{"formula": "Ga3LiAs2Se2", "sg": "P-4m2", "xc": "MACE-MPA-0 (machine-learned potential)", "remark": "without LO-TO splitting", "highest phonon wavenumber at q = 0 (without LO–TO splitting) [cm^-1]": 350}
{"formula": "Hg4SiGe3", "sg": "R3m", "xc": "PET-OMat-S (machine-learned potential)", "remark": "without LO-TO splitting", "highest phonon wavenumber at q = 0 (without LO–TO splitting) [cm^-1]": 386}
{"formula": "Ru5AgCo", "sg": "R3m", "xc": "SevenNet-0 (machine-learned potential)", "remark": "without LO-TO splitting", "highest phonon wavenumber at q = 0 (without LO–TO splitting) [cm^-1]": 248}
{"formula": "Zr4C3P", "sg": "R-3m", "xc": "PBEsol", "remark": "without LO-TO splitting", "highest phonon wavenumber at q = 0 (without LO–TO splitting) [cm^-1]": 616}
{"formula": "WHf2Si2Ge", "sg": "Cmmm", "xc": "PBEsol", "remark": "doubtful: it relaxed to a cell whose proportions differ from the given one's by over 8%; without LO-TO splitting", "highest phonon wavenumber at q = 0 (without LO–TO splitting) [cm^-1]": 346}
{"formula": "Pb7S2SeTe4", "sg": "R3m", "xc": "SevenNet-l3i5 (machine-learned potential)", "remark": "without LO-TO splitting", "highest phonon wavenumber at q = 0 (without LO–TO splitting) [cm^-1]": 191}
{"formula": "Ni9Ir2Cr", "sg": "P4/mmm", "xc": "SevenNet-l3i5 (machine-learned potential)", "remark": "without LO-TO splitting", "highest phonon wavenumber at q = 0 (without LO–TO splitting) [cm^-1]": 299}
{"formula": "Pt2MnSb", "sg": "I4/mmm", "xc": "SevenNet-0 (machine-learned potential)", "remark": "doubtful: it relaxed to a cell whose proportions differ from the given one's by over 8%; without LO-TO splitting", "highest phonon wavenumber at q = 0 (without LO–TO splitting) [cm^-1]": 118}